Calculated properties

Formula; Case; Method; Remark; Result
conversion of adsorbed CH3NC(CH3)NCH and adsorbed oxygen into adsorbed CH3NC(CH3)NC and adsorbed OH on Ru(0001); -; harmonic transition-state theory on rev-vdW-DF2; this method missed its lab check on barriers; "lg(kf/s⁻¹) at 200 °C, site-normalised, unit coverages -3.8; lg(kf/s⁻¹) at 300 °C, site-normalised, unit coverages -0.8; lg(kf/s⁻¹) at 400 °C, site-normalised, unit coverages 1.4; log10 of the reverse rate constant in s⁻¹ at 300 °C, per site at unit coverages 4.5"
reaction AlH3(N(CH3)3)* → AlH3* + N(CH3)3* on Al/Ni-terminated NiAl(110) precovered with 3.2 CH2CHCH2 per nm²; slab cell with a surface area of 0.94 nm²; harmonic transition-state theory on rev-vdW-DF2; "this method missed its lab check on clean surfaces' barriers; only an estimate, as no saddle converged; may be too fast, as any rise to the separated fragments isn't counted"; "log10(k1/s⁻¹), forward step, T = 200 °C 9.1; log10(k1/s⁻¹), forward step, T = 300 °C 9.9; log10(k1/s⁻¹), forward step, T = 400 °C 10.5; log10(sr) at 300 °C, with sr the reactive sticking coefficient without blocking by the layer 0.0"
O atom transfer from adsorbed OSiO to the Si-terminated (112) surface of tetragonal MoSi2, leaving SiO*; -; harmonic transition-state theory on r2SCAN+rVV10//rev-vdW-DF2; "the same calculation in rev-vdW-DF2 missed its lab check on barriers; the surface itself rearranges"; "log10(k1/s⁻¹), forward step, T = 200 °C -0.5; log10(k1/s⁻¹), forward step, T = 300 °C 1.9; log10(k1/s⁻¹), forward step, T = 400 °C 3.5; log10 of the reverse rate constant in s⁻¹ at 300 °C, per site at unit coverages 8.5"
the reaction SiClI2* → SiI2* + Cl* on Si-terminated TiSi(210) (axes b < c < a); -; harmonic transition-state theory on RPBE//rev-vdW-DF2; only an estimate, as no saddle converged; "log10(k1/s⁻¹), forward step, T = 200 °C 10.9; log10(k1/s⁻¹), forward step, T = 300 °C 11.3; log10(k1/s⁻¹), forward step, T = 400 °C 11.6"
reaction cyclo[CH2CH2CHCHCH]* → CpH* + H* on Ni-terminated δ-Ni2Si(100) (axes b < a < c); -; harmonic transition-state theory on r2SCAN+rVV10//rev-vdW-DF2; the same calculation in rev-vdW-DF2 missed its lab check on barriers; "log10(k1/s⁻¹), forward step, T = 200 °C 13.0; log10(k1/s⁻¹), forward step, T = 300 °C 12.9; log10(k1/s⁻¹), forward step, T = 400 °C 12.9; log10 of the reverse rate constant in s⁻¹ at 300 °C, per site at unit coverages 8.7"
reaction Co(CH2CHCH2)(CO)3* → Co(CH2CHCH2)(CO)2* + CO* on Co/Si-terminated CoSi(100) precovered with 3.8 CO per nm²; slab cell with a surface area of 1.56 nm²; harmonic transition-state theory on optB88-vdW//rev-vdW-DF2; "the same calculation in rev-vdW-DF2 missed its lab check on clean surfaces' barriers; the barrier may be too high, as the path starts above the reactants' lowest state; an earlier saddle may be higher"; "log10(k1/s⁻¹), forward step, T = 200 °C 9.4; log10(k1/s⁻¹), forward step, T = 300 °C 10.3; log10(k1/s⁻¹), forward step, T = 400 °C 10.9; log10(sr) at 300 °C, with sr the reactive sticking coefficient without blocking by the layer 0.0"
the reaction (EtCp)* + O* → cyclo[C(CH2CH2)CHCHCHCH]* + OH* on Mo(110); -; harmonic transition-state theory on optB88-vdW//rev-vdW-DF2; the same calculation in rev-vdW-DF2 missed its lab check on barriers; "lg(kf/s⁻¹) at 200 °C, site-normalised, unit coverages -1.5; lg(kf/s⁻¹) at 300 °C, site-normalised, unit coverages 0.9; lg(kf/s⁻¹) at 400 °C, site-normalised, unit coverages 2.5; log10 of the reverse rate constant in s⁻¹ at 300 °C, per site at unit coverages 7.2"
the reaction Si2H6* + Cl* → SiH3SiH2* + HCl* on Rh(111) precovered with 6.0 Cl per nm²; 1.01 nm² cell; harmonic transition-state theory on rev-vdW-DF2; "this method missed its lab check on clean surfaces' barriers; it may split as it lands; the path may rise further; only an estimate, as no saddle converged"; "lg(kf/s⁻¹) at 200 °C, site-normalised, unit coverages 8.3; lg(kf/s⁻¹) at 300 °C, site-normalised, unit coverages 8.8; lg(kf/s⁻¹) at 400 °C, site-normalised, unit coverages 9.1"
the reaction SiBr3Cl* → SiBr2Cl* + Br* on Si-terminated C49-TiSi2(021) (axes a < c < b); -; harmonic transition-state theory on r2SCAN+rVV10//rev-vdW-DF2; "the same calculation in rev-vdW-DF2 missed its lab check on barriers; DFT didn't follow the whole path"; "log10(k1/s⁻¹), forward step, T = 200 °C 7.0; log10(k1/s⁻¹), forward step, T = 300 °C 8.0; log10(k1/s⁻¹), forward step, T = 400 °C 8.7; log10 of the reverse rate constant in s⁻¹ at 300 °C, per site at unit coverages -5.0; log10 of the reactive sticking probability at 300 °C -5.5"
the reaction CH3CH2CH2* → CH3CHCH2* + H* on W(110); -; harmonic transition-state theory on optB88-vdW//rev-vdW-DF2; the same calculation in rev-vdW-DF2 missed its lab check on barriers; "log10(k1/s⁻¹), forward step, T = 200 °C 11.1; log10(k1/s⁻¹), forward step, T = 300 °C 11.4; log10(k1/s⁻¹), forward step, T = 400 °C 11.7; log10 of the reverse rate constant in s⁻¹ at 300 °C, per site at unit coverages 5.6"
AlFI(a) → AlI(a) + F(a) on IrAl(110)-Al/Ir; -; harmonic transition-state theory on optB88-vdW//rev-vdW-DF2; the same calculation in rev-vdW-DF2 missed its lab check on barriers; "log10(k1/s⁻¹), forward step, T = 200 °C 1.5; log10(k1/s⁻¹), forward step, T = 300 °C 3.3; log10(k1/s⁻¹), forward step, T = 400 °C 4.7; log10 of the reverse rate constant in s⁻¹ at 300 °C, per site at unit coverages 10.3"
reaction SiN(CH3)2* → N(CH3)2* + Si* on Si-terminated HfSi(210) (axes b < c < a); -; harmonic transition-state theory on r2SCAN+rVV10//rev-vdW-DF2; the same calculation in rev-vdW-DF2 missed its lab check on barriers; "log10(k1/s⁻¹), forward step, T = 200 °C 4.1; log10(k1/s⁻¹), forward step, T = 300 °C 5.8; log10(k1/s⁻¹), forward step, T = 400 °C 7.0; log10 of the reverse rate constant in s⁻¹ at 300 °C, per site at unit coverages 6.8"
the reaction SiHCl2* → SiCl2* + H* on Si-terminated CoSi2(111); -; harmonic transition-state theory on optB88-vdW//rev-vdW-DF2; the same calculation in rev-vdW-DF2 missed its lab check on barriers; "log10(k1/s⁻¹), forward step, T = 200 °C 8.5; log10(k1/s⁻¹), forward step, T = 300 °C 9.2; log10(k1/s⁻¹), forward step, T = 400 °C 9.7; log10 of the reverse rate constant in s⁻¹ at 300 °C, per site at unit coverages 8.2"
TaF2(ads) → TaF(ads) + F(ads) on Al-terminated Al3Ta(110); -; harmonic transition-state theory on RPBE//rev-vdW-DF2; DFT didn't follow the whole path; "log10(k1/s⁻¹), forward step, T = 200 °C 4.4; log10(k1/s⁻¹), forward step, T = 300 °C 5.8; log10(k1/s⁻¹), forward step, T = 400 °C 6.8; log10 of the reverse rate constant in s⁻¹ at 300 °C, per site at unit coverages 7.6"
reaction Ru(tmm)(CO)3* → Ru(CH2C(CH)CH2)(CO)3* + H* on Ru/Si-terminated CsCl-type RuSi(110) precovered with 2.4 tmm per nm²; 1.7 nm² cell, tmm: trimethylenemethane; harmonic transition-state theory on rev-vdW-DF2; "this method missed its lab check on clean surfaces' barriers; may be too fast, as any rise to the separated fragments isn't counted"; "log10(k1/s⁻¹), forward step, T = 200 °C 0.8; log10(k1/s⁻¹), forward step, T = 300 °C 2.8; log10(k1/s⁻¹), forward step, T = 400 °C 4.2; log10(sr) at 300 °C, with sr the reactive sticking coefficient without blocking by the layer -9.6"
splitting of surface-bound Ti(N(CH3)2)(NH2) into Ti(NH2) and N(CH3)2 adsorbates on the nitrogen/titanium-terminated (100) face of TiN; -; harmonic transition-state theory on r2SCAN+rVV10//rev-vdW-DF2; the same calculation in rev-vdW-DF2 missed its lab check on barriers; "log10(k1/s⁻¹), forward step, T = 200 °C -9.8; log10(k1/s⁻¹), forward step, T = 300 °C -5.9; log10(k1/s⁻¹), forward step, T = 400 °C -3.1; log10 of the reverse rate constant in s⁻¹ at 300 °C, per site at unit coverages 7.8"
surface step BO* -> B* + O* on MnP-type RhSi (011), Si-terminated, in the b < a < c axis setting; -; harmonic transition-state theory on r2SCAN+rVV10//rev-vdW-DF2; the same calculation in rev-vdW-DF2 missed its lab check on barriers; "log10(k1/s⁻¹), forward step, T = 200 °C -16.2; log10(k1/s⁻¹), forward step, T = 300 °C -11.1; log10(k1/s⁻¹), forward step, T = 400 °C -7.5; log10 of the reverse rate constant in s⁻¹ at 300 °C, per site at unit coverages 9.5"
reaction Ni(dmap)2* + H* → Ni(dmap)* + Hdmap* on Ni/Si-terminated NiSi(111); Hdmap: 1-dimethylamino-2-propanol, dmap: 1-dimethylamino-2-propoxide; harmonic transition-state theory on r2SCAN+rVV10//rev-vdW-DF2; "the same calculation in rev-vdW-DF2 missed its lab check on barriers; the saddle is only one stage's, and another may be higher; DFT didn't follow the whole path"; "lg(kf/s⁻¹) at 200 °C, site-normalised, unit coverages -1.6; lg(kf/s⁻¹) at 300 °C, site-normalised, unit coverages 1.1; lg(kf/s⁻¹) at 400 °C, site-normalised, unit coverages 2.9; log10 of the reverse rate constant in s⁻¹ at 300 °C, per site at unit coverages -13.4"
the reaction MoOCl2* → MoCl2* + O* on Mo/N-terminated β-Mo2N(001); -; harmonic transition-state theory on RPBE//rev-vdW-DF2; -; "log10(k1/s⁻¹), forward step, T = 200 °C 2.8; log10(k1/s⁻¹), forward step, T = 300 °C 4.6; log10(k1/s⁻¹), forward step, T = 400 °C 5.8; log10 of the reverse rate constant in s⁻¹ at 300 °C, per site at unit coverages 8.8"
Al(CH3CH(CH2)CH3)2Cl* → Al(CH3CH(CH2)CH3)Cl* + CH3CH(CH2)CH3* on the Al/Co-terminated CoAl(110) surface; -; harmonic transition-state theory on r2SCAN+rVV10//rev-vdW-DF2; "the same calculation in rev-vdW-DF2 missed its lab check on barriers; no saddle, as the path falls straight to the products; the slab's lower magnetic state isn't used"; "log10(k1/s⁻¹), forward step, T = 200 °C 12.6; log10(k1/s⁻¹), forward step, T = 300 °C 12.6; log10(k1/s⁻¹), forward step, T = 400 °C 12.7; log10 of the reverse rate constant in s⁻¹ at 300 °C, per site at unit coverages 7.0; log10 of the reactive sticking probability at 300 °C 0.0"
Al(C2H5)3I* dissociation into Al(C2H5)2I* and C2H5* on the Al/Sc-terminated Al3Sc(111) surface; -; harmonic transition-state theory on r2SCAN+rVV10//rev-vdW-DF2; "the same calculation in rev-vdW-DF2 missed its lab check on barriers; no saddle, as the path falls straight to the products"; "log10(k1/s⁻¹), forward step, T = 200 °C 7.3; log10(k1/s⁻¹), forward step, T = 300 °C 8.1; log10(k1/s⁻¹), forward step, T = 400 °C 8.6"
SiBr2Cl2(ads) → SiBr2Cl(ads) + Cl(ads) on Si-terminated TaSi2(10-12); -; harmonic transition-state theory on optB88-vdW//rev-vdW-DF2; the same calculation in rev-vdW-DF2 missed its lab check on barriers; "log10(k1/s⁻¹), forward step, T = 200 °C 5.8; log10(k1/s⁻¹), forward step, T = 300 °C 6.9; log10(k1/s⁻¹), forward step, T = 400 °C 7.8; log10 of the reverse rate constant in s⁻¹ at 300 °C, per site at unit coverages -2.6; log10 of the reactive sticking probability at 300 °C -5.2"
elementary step cyclo[CCHCHCHCHCH]* + O* -> cyclo[CCCHCHCHCH]* + OH* on the Ir(111) surface; -; harmonic transition-state theory on r2SCAN+rVV10//rev-vdW-DF2; the same calculation in rev-vdW-DF2 missed its lab check on barriers; "lg(kf/s⁻¹) at 200 °C, site-normalised, unit coverages -3.8; lg(kf/s⁻¹) at 300 °C, site-normalised, unit coverages -0.7; lg(kf/s⁻¹) at 400 °C, site-normalised, unit coverages 1.4; log10 of the reverse rate constant in s⁻¹ at 300 °C, per site at unit coverages 3.5"
the reaction HN(CH3)2* → N(CH3)2* + H* on Al-terminated Al3Ti(110); -; harmonic transition-state theory on RPBE//rev-vdW-DF2; -; "log10(k1/s⁻¹), forward step, T = 200 °C 2.0; log10(k1/s⁻¹), forward step, T = 300 °C 4.0; log10(k1/s⁻¹), forward step, T = 400 °C 5.4; log10 of the reverse rate constant in s⁻¹ at 300 °C, per site at unit coverages 4.4; log10 of the reactive sticking probability at 300 °C -9.0"
conversion of adsorbed NH3 and adsorbed oxygen into adsorbed NH2 and adsorbed OH on Cu(111); -; harmonic transition-state theory on RPBE//rev-vdW-DF2; a lower minimum lies just before the saddle; "lg(kf/s⁻¹) at 200 °C, site-normalised, unit coverages 7.8; lg(kf/s⁻¹) at 300 °C, site-normalised, unit coverages 8.7; lg(kf/s⁻¹) at 400 °C, site-normalised, unit coverages 9.4"
CO2* → CO* + O* on the Al-terminated θ-CuAl2(001) surface; -; harmonic transition-state theory on RPBE//rev-vdW-DF2; "the surface itself rearranges; the saddle is mainly another motion than the bond's breaking"; "log10(k1/s⁻¹), forward step, T = 200 °C 8.7; log10(k1/s⁻¹), forward step, T = 300 °C 9.4; log10(k1/s⁻¹), forward step, T = 400 °C 10.0; log10 of the reverse rate constant in s⁻¹ at 300 °C, per site at unit coverages 4.1; log10 of the reactive sticking probability at 300 °C -1.3"
the reaction CH2* + O* → CH* + OH* on Ni(111); -; harmonic transition-state theory on RPBE//rev-vdW-DF2; -; "lg(kf/s⁻¹) at 200 °C, site-normalised, unit coverages 1.4; lg(kf/s⁻¹) at 300 °C, site-normalised, unit coverages 3.5; lg(kf/s⁻¹) at 400 °C, site-normalised, unit coverages 5.0; log10 of the reverse rate constant in s⁻¹ at 300 °C, per site at unit coverages 2.4"
elementary step SiH2CH2CHCH2* → SiHCH2CHCH2* + H* on the Si-terminated (011) surface of PtSi (axes b < a < c); -; harmonic transition-state theory on optB88-vdW//rev-vdW-DF2; the same calculation in rev-vdW-DF2 missed its lab check on barriers; "log10(k1/s⁻¹), forward step, T = 200 °C 9.4; log10(k1/s⁻¹), forward step, T = 300 °C 10.0; log10(k1/s⁻¹), forward step, T = 400 °C 10.4; log10 of the reverse rate constant in s⁻¹ at 300 °C, per site at unit coverages 6.0"
cleavage of one H atom from adsorbed CH3O to form HCHO* and H* on the Sc/Si termination of ScSi(010) (axes chosen so that c < a < b); -; harmonic transition-state theory on r2SCAN+rVV10//rev-vdW-DF2; the same calculation in rev-vdW-DF2 missed its lab check on barriers; "log10(k1/s⁻¹), forward step, T = 200 °C -0.1; log10(k1/s⁻¹), forward step, T = 300 °C 2.1; log10(k1/s⁻¹), forward step, T = 400 °C 3.6; log10 of the reverse rate constant in s⁻¹ at 300 °C, per site at unit coverages 5.9"
SiClN(CH3)2(ads) → SiN(CH3)2(ads) + Cl(ads) on Si-terminated Mo3Si(110); -; harmonic transition-state theory on RPBE//rev-vdW-DF2; -; "log10(k1/s⁻¹), forward step, T = 200 °C 9.5; log10(k1/s⁻¹), forward step, T = 300 °C 10.2; log10(k1/s⁻¹), forward step, T = 400 °C 10.8; log10 of the reverse rate constant in s⁻¹ at 300 °C, per site at unit coverages 13.1"
the reaction CHC* → CH* + C* on Co(0001); -; harmonic transition-state theory on r2SCAN+rVV10//rev-vdW-DF2; "the same calculation in rev-vdW-DF2 missed its lab check on barriers; its magnetic state may differ from rev-vdW-DF2's"; "log10(k1/s⁻¹), forward step, T = 200 °C -6.2; log10(k1/s⁻¹), forward step, T = 300 °C -2.9; log10(k1/s⁻¹), forward step, T = 400 °C -0.5; log10 of the reverse rate constant in s⁻¹ at 300 °C, per site at unit coverages 7.8"